According to r2SCAN+rVV10, the reaction O-H* + SiH3Cl → O-SiH3* + HCl on amorphous Al2O3 with 7.2 OH per 100 Å² of surface (1.11 nm² cell) (remark: not checked against measurements; one patch of a glass that a learned potential made; other bonds change too; the slab has a lower form) has a reaction energy (from the separated reactants to the adsorbed products) of -0.69 eV, a reaction energy (from the separated reactants to the separated products) of -0.44 eV and a desorption energy of the gaseous product of 0.24 eV. According to r2SCAN+rVV10//rev-vdW-DF2, the reaction SiH2OC(CF3)(CHC(CF3)(O))* → hfac* + SiH2* on Ir(111) (hfac: hexafluoroacetylacetonate) (remark: not checked against measurements; a pose with a barely broken bond is lower) has a reaction energy (each species adsorbed separately) of 0.14 eV. According to optB88-vdW//rev-vdW-DF2, the elementary step CH3C(C)C* + * → CH2C(C)C* + H* on Ru(10-15) (remark: not checked against measurements) has a reaction energy (each species adsorbed separately) of -0.05 eV. At the r2SCAN+rVV10//rev-vdW-DF2 level, the reaction Mo(OH)Cl4* + H* → MoCl4* + H2O* on the Mo(321) surface (remark: this method puts whole depositions too far uphill) shows a reaction energy (each species adsorbed separately) of 0.97 eV. According to rev-vdW-DF2//r2SCAN+rVV10, the etch step (*Si)3SiBr + Br(g) → (*Si)2SiBr2 + *Si• (Br• breaking the Si-Si back bond) on Si(111) terminated with one Br per outermost Si atom (1.15 nm² cell) (remark: not checked against measurements; a ligand bridges two atoms, which the equation doesn't show; its electronic state is in doubt; other bonds change too; the product isn't quite the equation's; without the halogen atom's spin-orbit coupling) has a reaction energy (from the separated reactants to the product) of 1.44 eV. At the optB88-vdW//r2SCAN+rVV10 level, the reaction O-H* + SiMe3(NHSiMe3) → O-SiMe3* + SiMe3(NH2) (SiMe3(NHSiMe3) = hexamethyldisilazane) on amorphous SiO2 with 4.1 OH per 100 Å² of surface (1.45 nm² cell) (remark: not checked against measurements; one patch of a glass that a learned potential made; the reference surface relaxed to a lower form; the slab has a lower form) shows a reaction energy (from the separated reactants to the adsorbed products) of -1.69 eV, a reaction energy (from the separated reactants to the separated products) of -0.82 eV and a desorption energy of the gaseous product of 0.87 eV. At the RPBE//rev-vdW-DF2 level, the elementary step SiC_ads → C_ads + Si_ads at the Al-terminated Al3Ta(110) surface (remark: not checked against measurements) shows a reaction energy (each species adsorbed separately) of 1.28 eV. At the r2SCAN+rVV10 level, the reaction [C4H10O3P]* + Mo(PhEt)2 → [C4H10O3P]Mo(PhEt)* + PhEt (Mo(PhEt)2 = bis(ethylbenzene)molybdenum) at a full inhibitor layer of butylphosphonic acid (bound by BuPO3H2 → PC4H10O3* + ½ H2; 5.4 per nm²), less one molecule per cell, on bare tungsten(110) (1.48 nm² cell) (remark: not checked against measurements; the reference layer relaxed to a lower form) shows a reaction energy (from the separated reactants to the separated products) of 2.45 eV. According to rev-vdW-DF2//r2SCAN+rVV10, the reaction W(CO)6 → W(CO)5* + CO* at a full inhibitor layer of butanethiol (bound by BuSH → C4H9S* + ½ H2; 5.6 per nm²), less one molecule per cell, on TiN(100) (clean surface) (1.78 nm² cell) (remark: not checked against measurements; other bonds change too; the reference layer relaxed to a lower form) has a reaction energy (from the separated reactants to the adsorbed products) of 1.35 eV. At the optB88-vdW//r2SCAN+rVV10 level, the reaction OH* + PhPO3H2 → C6H6O3P* + H2O (with further changes of bonds; PhPO3H2 = phenylphosphonic acid) on amorphous HfO2 with 6.7 OH per 100 Å² of surface (1.19 nm² cell) (remark: not checked against measurements; one patch of a glass that a learned potential made; other bonds change too) shows a reaction energy (from the separated reactants to the separated products) of -2.18 eV. At the rev-vdW-DF2 on r2SCAN+rVV10 geometries level, the reaction Si-O + H2O → Si-OH + H-O of one molecule with one Si-O bond in amorphous phase of ZrSiO4 (at one 1.58 Å bond picked as typical, with the attacked Si bonded to 4 O, and the leaving O to 1 Si and 1 Zr at an angle of 140° to the bond) (remark: the same calculation in r2SCAN+rVV10 missed its lab check on reaction energies; a learned potential made the glass; other bonds change too; the search is unsure in glasses with a metal; the attacked bond doesn't fully break) shows a reaction energy (from the free gas and the empty glass, negative if favourable) of 0.42 eV. At the optB88-vdW//r2SCAN+rVV10 level, the reaction C6H11* + H2O → C6H12O + H* at a full inhibitor layer of 3-hexyne (bound by hexyne + H* → C6H11*; 3.0 per nm²) on hydroxylated monoclinic ZrO2(-111), with 4.5 bridging OH per nm² (1.33 nm² cell) (remark: r2SCAN+rVV10 missed its lab check on layers' densities and losses) shows a reaction energy (from the separated reactants to the adsorbed products) of -0.28 eV, a reaction energy (from the separated reactants to the separated products) of 0.69 eV and a desorption energy of the gaseous product of 0.97 eV. According to r2SCAN+rVV10, the reaction Hf(OiPr)4 → Hf(OiPr)3* + OiPr* (Hf(OiPr)4 = tetraisopropoxohafnium) on amorphous Ta2O5 with 4.7 OH per 100 Å² of surface (1.27 nm² cell) (remark: not checked against measurements; one patch of a glass that a learned potential made; the slab has a lower form) has a reaction energy (from the separated reactants to the adsorbed products) of -3.16 eV. At the RPBE//r2SCAN+rVV10 level, the etch step *NiCl + *Cl → NiCl2(g) (the Ni is an adatom, and takes Cl from the terrace) on NiAl(110) with 4.3 Cl per nm² on its terrace (0.92 nm² cell) (remark: not checked against measurements) shows a reaction energy (to the adsorbed product in its lowest form found) of -0.23 eV. According to r2SCAN+rVV10//rev-vdW-DF2, AlCl2(a) → AlCl(a) + Cl(a) on Al3Sc(111)-Al/Sc (remark: this method puts whole depositions too far uphill) has a reaction energy (each species adsorbed separately) of -0.12 eV. At the r2SCAN+rVV10 level, the reaction SiH3(NiPr2) → SiH2(NiPr2)* + H* (SiH3(NiPr2) = (diisopropylamino)silane) on bare copper(111) (0.88 nm² cell) (remark: not checked against measurements) shows a reaction energy (from the separated reactants to the adsorbed products, with the surface annealed) of -1.70 eV. At the RPBE//rev-vdW-DF2 level, the reaction N2* → 2 N* on Si-terminated CoSi2(111) (remark: not checked against measurements; the surface itself rearranges) shows a reaction energy (each species adsorbed separately) of 1.88 eV. At the optB88-vdW//r2SCAN+rVV10 level, the reaction Ru(dmbd)(CO)3 → Ru(dmbd)(CO)2* + CO* (Ru(dmbd)(CO)3 = tricarbonyl(2,3-dimethylbutadiene)ruthenium) on bare Co(0001) (0.84 nm² cell) (remark: not checked against measurements) shows a reaction energy (from the separated reactants to the adsorbed products, with the surface annealed) of -3.08 eV. At the optB88-vdW//rev-vdW-DF2 level, the reaction Cu(C2H5)* + H* → Cu* + C2H6* on Al-terminated θ-CuAl2(001) (remark: this method puts whole depositions too far uphill; the surface itself rearranges) shows a reaction energy (each species adsorbed separately) of -0.40 eV. According to PBE0-D3(BJ) on r2SCAN+rVV10 geometries, the reaction Si-N + HF → Si-F + H-N of one molecule with one Si-N bond in amorphous Si3N4 (at one 1.75 Å bond picked as typical, with the attacked Si bonded to 4 N, and the leaving N to 3 Si at angles of 113° and 123° to the bond) (remark: the same calculation in r2SCAN+rVV10 missed its lab check on reaction energies; a learned potential made the glass; other bonds change too; the molecule splits at another bond first; the attacked bond doesn't fully break) has a reaction energy (from the free gas and the empty glass, negative if favourable) of -0.10 eV. At the RPBE//rev-vdW-DF2 level, the reaction Al(CH3CH(CH2)CH3)3I* → Al(CH3CH(CH2)CH3)2I* + CH3CH(CH2)CH3* on Al-terminated Al3Ti(110) (remark: this method puts whole depositions too far uphill) shows a reaction energy (each species adsorbed separately) of -0.17 eV. At the r2SCAN+rVV10//rev-vdW-DF2 level, SiClF(a) → SiF(a) + Cl(a) on NiSi(111)-Ni/Si (remark: not checked against measurements) shows a reaction energy (each species adsorbed separately) of -0.94 eV. According to RPBE//rev-vdW-DF2, the reaction MoO(HCl)(NH)Cl2* → MoO(NH)Cl2* + HCl* on Mo/N-terminated β-Mo2N(001) (remark: this method puts whole depositions too far uphill) has a reaction energy (each species adsorbed separately) of 0.06 eV. At the r2SCAN+rVV10//rev-vdW-DF2 level, the ligand dissociation step Al(CH3CH(CH2)CH3)F2_ads → AlF2_ads + CH3CH(CH2)CH3_ads on the Al-terminated RuAl(100) slab (remark: this method puts whole depositions too far uphill) shows a reaction energy (each species adsorbed separately) of 1.20 eV. At the r2SCAN on r2SCAN+rVV10 geometries level, the reaction Si-N + H2 → Si-H + H-N of one molecule with one Si-N bond in amorphous SiBCN with 8 at.% H (Si28B24N54C8H10 model) (at one 1.86 Å bond picked for a low transition state, with the attacked Si bonded to 3 N and 1 C, and the leaving N to 3 Si at angles of 107° and 119° to the bond) (remark: the same calculation in r2SCAN+rVV10 missed its lab check on reaction energies; the glass is a bond-switching model; this glass's gap and easiest reactions may be those of defects) shows a reaction energy (from the free gas and the empty glass, negative if favourable) of -0.63 eV. At the PBE0-D3(BJ) on r2SCAN+rVV10 geometries level, the reaction Hf-O + HCl → Hf-Cl + H-O of one molecule with one Hf-O bond in amorphous phase of HfSiO4 (at one 2.16 Å bond picked as typical, with the attacked Hf bonded to 7 O, and the leaving O to 1 Si and 2 Hf at angles of 91° and 137° to the bond) (remark: the same calculation in r2SCAN+rVV10 missed its lab check on reaction energies; a learned potential made the glass; the search is unsure in glasses with a metal; the attacked bond doesn't fully break) shows a reaction energy (from the free gas and the empty glass, negative if favourable) of 0.39 eV. According to RPBE//rev-vdW-DF2, CH2CH(a) → C2H2(a) + H(a) on IrAl(110)-Al/Ir (remark: not checked against measurements) has a reaction energy (each species adsorbed separately) of -0.45 eV. According to r2SCAN+rVV10//rev-vdW-DF2, the reaction cyclo[C(CH)CHCHCHCH]* → cyclo[CCHCHCHCH]* + CH* on Ni-terminated δ-Ni2Si(100) (axes b < a < c) (remark: not checked against measurements) has a reaction energy (each species adsorbed separately) of 0.86 eV. According to optB88-vdW//rev-vdW-DF2, the reaction CH2OH* → CH2* + OH* on Si-terminated MnP-type RhSi(011) (axes b < a < c) (remark: not checked against measurements) has a reaction energy (each species adsorbed separately) of -1.20 eV. At the r2SCAN+rVV10//rev-vdW-DF2 level, the surface reaction MoI4(ads) + SiI3(ads) → MoI3(ads) + SiI4(ads) on Si-terminated tetragonal MoSi2(112) (remark: this method puts whole depositions too far uphill; an adsorbate has partly split) shows a reaction energy (each species adsorbed separately) of -1.28 eV. According to rev-vdW-DF2, SiCH3* + H* → CH4* + Si* on Ni(111) (remark: not checked against measurements) has a reaction energy (each species adsorbed separately) of 0.75 eV. According to optB88-vdW//r2SCAN+rVV10, the reaction O-H* + MoF6 → O-MoF5* + HF on Cu2O(100) with 5.6 bridging OH per nm² (a model of copper's native oxide) (1.43 nm² cell) (remark: not checked against measurements; a structure isn't fully relaxed) has a reaction energy (from the separated reactants to the separated products) of -1.21 eV and a desorption energy of the gaseous product of 0.57 eV.